With LAK ΔSCF on r2SCAN geometries, we obtain for the nearest metal to an H on metal at an O vacancy holding one H (charge +1) in amorphous 1:4:1 indium-gallium-zinc oxide (remark: not checked against measurements; a learned potential made the glass) a dispersion (1 s.d.) of gallium 2p core-level shifts among the 5 such sites occupied by gallium of 0.41 eV. Calculations on the reaction RuH(PF3)4(g) + e⁻ → Ru(PF3)4(g) + H⁻(g) with ωB97M-V//ωB97X-D3(BJ) (remark: not checked against measurements) yield a 0 K thermochemical limit for the reaction of 2.03 eV. Calculations on the nitrogen-on-oxygen substitutional defect in amorphous indium-gallium-zinc oxide (In:Ga:Zn molar ratio of 3:1:2) (at an O site originally bonded to Ga at 1.88 Å, Zn at 1.98 Å, In at 2.11 Å, In at 2.27 Å, Fermi level at the conduction band minimum, against ½N2 and ½O2) with HISS (remark: a learned potential made the glass; not checked against measurements, and a related check on crystals missed; a single hole may be bound too weakly; one site in one model; may include the glass's own relaxation; a lower form of another sort isn't counted) yield an energy required to form the defect in charge state 0 of 4.94 eV. Calculations on the gas-phase dissociation Se(SiMe3)F⁻ (rearranged) → SeF + SiMe3⁻ with ωB97M-V//ωB97X-D3(BJ) (remark: not checked against measurements) yield an E_diss at 0 K of 4.49 eV. Calculations on the gas-phase reaction MoO2Br2 + NH3 → MoO2Br(NH2) + HBr with transition-state theory on ωB97M(2)//PBE0-D3(BJ) (remark: not checked against measurements; the barrier from the reactants' complex may be much higher) yield a log10 of the pseudo-first-order rate constant in s⁻¹ at 100 Pa of co-reactant and 200 °C of -6.4, a log10 of the pseudo-first-order rate constant in s⁻¹ at 100 Pa of co-reactant and 300 °C of -4.8 and a log10 of the pseudo-first-order rate constant in s⁻¹ at 100 Pa of co-reactant and 400 °C of -3.7. Calculations on F interstitial at a threading edge dislocation in hexagonal GaN (gallium mononitride) in No. 186 (Burgers vector 1/3⟨11-20⟩, line along [0001], glide plane (1-100), core structure: 5/7 ring, one defect per 10.4 Å of line) with r2SCAN meta-GGA (remark: this method missed its lab check in Si) yield a defect–dislocation binding energy (>0 attractive), Fermi level 51% up the band gap, core charge +1, bulk charge -1 of 3.96 eV, a binding energy to the dislocation in charge state +1 (positive = attractive) of 6.15 eV, a binding energy to the dislocation in charge state 0 (positive = attractive) of 4.64 eV and a binding energy to the dislocation in charge state -1 (positive = attractive) of 2.68 eV. With harmonic transition-state theory on optB88-vdW//rev-vdW-DF2, we obtain for the reaction Ni(CH2CHCH2)(Cp)* + H* → Ni(Cp)* + CH3CHCH2* on Al/Ni-terminated NiAl(110) (remark: the same calculation in rev-vdW-DF2 missed its lab check on barriers; the path may rise further; only an estimate, as no saddle converged) a lg(k_f/s⁻¹) at 200 °C, site-normalised, unit coverages of 3.5, a lg(k_f/s⁻¹) at 300 °C, site-normalised, unit coverages of 4.9, a lg(k_f/s⁻¹) at 400 °C, site-normalised, unit coverages of 5.9 and a log10 of the site-normalized backward rate constant in s⁻¹ at unit coverages, 300 °C of -6.9. With DFT (PBEsol), we obtain for the band of the O-H stretch of OH bonded to Hf and Si (one mode per cell) at the reacting site before the step Hf-O-H* + SiH3(NiPr2) → Hf-O-SiH3* + HNiPr2 (earlier: HfCl4 binds at O-H and loses Cl as HCl, then H2O replaces the grafted group's Cl with OH, releasing HCl (three times)) on alpha-cristobalite SiO2 (101) surface carrying 4.9 × 10¹⁴ single silanols/cm² (1.6 nm² cell) (remark: such values missed their lab check in r2SCAN+rVV10) a band position (harmonic approximation) of 3541 cm⁻¹. With r2SCAN+rVV10, we obtain for SiMe3(NMe2) adsorbed on diamond(100)-(2×1), with one H on each dimer atom (coverage 0.99 per nm², intact) an E_def(surface) of 0.00 eV, an energy cost of distorting the adsorbate from its free geometry to its adsorbed geometry of 0.01 eV, an adsorbate-slab interaction energy, excluding deformation energies of -0.53 eV and a nonlocal vdW term of the adsorption energy of -0.43 eV. Calculations on interstitial F in zinc-blende indium monoarsenide in No. 216 (charge -1) with DFT (PBEsol) yield a F-In bond length (3 nearest In atoms) of 2.45 angstrom, an interatomic distance r(F–In) to the 4th closest In atom of 2.47 angstrom and a F-As bond length (6 nearest As atoms) of 3.14 angstrom. Calculations on interstitial F in 2H-molybdenum(IV) selenide in No. 194 with HSE06 + a hydrogenic model with r2SCAN's band mass (remark: a lower state may be missing; this method missed its lab check) yield a (-1/0) defect level above the top of the valence band of 0.08 eV and a (-1/0) defect level below the bottom of the conduction band of 1.33 eV. With PBEsol ΔSCF on HSE06 geometries, we obtain for a Si atom (bonded to 4 O at 1.60 to 1.65 Å; 2.3 Å from the defect's centre; 0.3 Å into the amorphous InGaZnO4 from the interface) at interstitial H (charge +1; 1.8 Å into the amorphous SiO2 from the interface) in a stack of a-SiO2/a-InGaZnO4 stack (remark: atoms' shifts narrowly missed their lab check; one small model of the interface; includes a wider rearrangement of the stack; the frozen core made Si's shifts 12% too large in test molecules) a defect-induced shift in the Si 2p binding energy of the same atom of 1.19 eV, a Si 2p ΔBE, initial-state part (with defect minus without, same atom) of 1.16 eV and a Si 2p ΔBE, final-state part (with defect minus without, same atom) of 0.03 eV. With r2SCAN with HSE06 band edges, we obtain for interstitial Cu in monoclinic zirconium(IV) oxide in No. 14 (with the pure elements as reservoirs) (remark: a lower state may be missing; not checked against measurements) a defect formation energy at mid-gap of 2.09 eV and a thermodynamically stable charge state at E_F = E_VBM + E_g/2 of 1 e. With PBE0-D3(BJ) on r2SCAN+rVV10 geometries, we obtain for one Xe atom in porous OSG (SiCOH) network of composition Si27C18O45H54 with three Si atoms for every two methyl groups (at one cell's bottleneck, centred 2.39 Å from the nearest atom of the undisturbed glass, closest contact Xe to H 3.01 Å) (remark: not checked against measurements; the glass is a bond-switching model; the gas only turns or shifts at the saddle; one of the path's saddles is unconfirmed, so the barrier may be too low; the top is approximate, as no saddle converged) an E_TS − E_gas for permeation (TS: highest point of the easiest path through the glass, gas: free-gas reference state) of -0.08 eV and an activation energy for diffusion, from the most stable site to the top of the easiest path through the glass of 0.22 eV. Calculations on a P substitutional on Al in corundum (aluminum(III) oxide) (charge -3, spin 1/2, about C1 symmetry, nucleus: O with 4 Al at 1.83 to 2.00 Å, 2.82 Å from the atom with the most spin) with r2SCAN on HSE06 geometries (remark: this charge is never the stable one) yield an electric quadrupole interaction constant eQV_zz/h of O-17 of 2.07 MHz and a Voronoi spin population of the atom of 0.062 electrons. With DD-r2SCAN, we obtain for an Ag substitutional on Ga in monoclinic InGaZnO4 (indium gallium zinc oxide) in No. 10 (with its cations ordered, in its lowest form at each charge) (remark: not checked against measurements) a (0/+1) defect level above the top of the valence band of 0.85 eV, a pressure coefficient of ε(+1/0) − E_V of -18 meV/GPa and a d[E_C − ε(+1/0)]/dP of 41 meV/GPa.